## amorphous SiO₂/largely crystalline HfO₂ with a layer of Ga-Sr oxide containing 50% Ga and 50% Sr
r2SCAN with HSE06's opening results
remark: a learned potential made the glass
theoretical slab Eg: 4.767 eV

## TiAl(101)/Sr-terminated orthorhombic perovskite-type SrHfO₃(101) stack
r2SCAN+rVV10 results
interface spacing: 2.47 Å

## Pmc2₁ ScAlN₂(100) [wurtzite (11-20)]/P6₃/mmc InGaO₃(0001) interface
r2SCAN+rVV10 with HSE06 band edges results
valence band offset of ScAlN₂ with respect to InGaO₃: 1.52 eV
conduction band offset of ScAlN₂ with respect to InGaO₃: 2.43 eV

## Ag(111)/La-terminated X1 oxyorthosilicate-type La₂SiO₅(010) stack
r2SCAN+rVV10 results
interface spacing: 2.42 Å

## VPt₃/AlN(0001) stack
r²SCAN results
interfacial energy: 1.81 J/m^2

## film of Pmmn CuTe(001) on Pmn2₁ Cu₂HgSiSe₄(010)
r2SCAN+rVV10 results
remark: this method failed a lab check: work of separation
work of separation (WoS): 0.31 J/m^2

## HfSi on GaAs(110)
r²SCAN results
interfacial energy: 1.19 J/m^2

## film of P4/mmm PdHg(101) on P-42₁m AgYTe₂(100)
r2SCAN+rVV10 results
remark: this method failed a lab check: work of separation
work of separation (WoS): 0.94 J/m^2

## Pmn21 Cu2CdSiSe4(110) on Pmc21 InGaN2(110) [wurtzite (10-10)]
r2SCAN+rVV10 results
work of separation (WoS): 0.59 J/m^2
minimum atom–atom distance between film and substrate: 1.87 Å
dipole-induced potential shift at the interface: -0.24 eV

## I-42m Cu₂HgGeS₄(103)/Cm ScAl₃N₄(010) [wurtzite (11-20)] interface
r2SCAN+rVV10 with HSE06 band edges results
valence band offset of Cu₂HgGeS₄ with respect to ScAl₃N₄: 1.55 eV
conduction band offset of Cu₂HgGeS₄ with respect to ScAl₃N₄: -2.40 eV

## film of Im-3m Nb(110) on P-4m2 InGaAs₂(112) [zincblende (110)]
r2SCAN+rVV10 results
remark: this method failed a lab check: work of separation
work of separation (WoS): 2.63 J/m^2

## P4/mmm TiAlN2(001) [rock salt (100)] on P21/c Ag2SiS3(001)
r2SCAN+rVV10 results
minimum atom–atom distance between film and substrate: 2.61 Å
dipole-induced potential shift at the interface: -2.29 eV

## C substituting for Si at the Ti₅Si₃(10-11)/Si(001) interface, 1.69·10¹⁴ at./cm²
r²SCAN results
remark: another sort of site lies lower; the contact is strongly strained; a lone dopant may differ; an idealized interface; this method failed its lab check
relative energy when substituting for Si in the bulk-like region of Si (main interface site = 0): 1.03 eV
relative energy (Si site in the 7th atomic layer of Si vs. main interface site): 0.99 eV
substitutional impurity energy in the third atomic plane of silicon, referenced to the principal interface site: 0.37 eV
energy change on moving the impurity from the main interface site to a substitutional site in the first silicon atomic layer: 0.72 eV
energy of the impurity replacing Si in the third atomic layer of Ti₅Si₃ with respect to the main interface site: 0.00 eV
E_rel of the interface interstitial vs. the main interface site: -0.79 eV

## film of Fddd TiSi₂(001) on Fm-3m HfO₂(111)
r2SCAN+rVV10 results
minimum atom–atom distance between film and substrate: 1.70 Å
dipole-induced potential shift at the interface: -0.27 eV

## CoAl/InAlAs₂(001) stack
r²SCAN results
interfacial energy: 1.57 J/m^2

## Pnma BaI2(001) on R-3m B6O(10-11)
r2SCAN+rVV10 results
work of separation (WoS): 0.96 J/m^2
minimum atom–atom distance between film and substrate: 2.25 Å
dipole-induced potential shift at the interface: -1.80 eV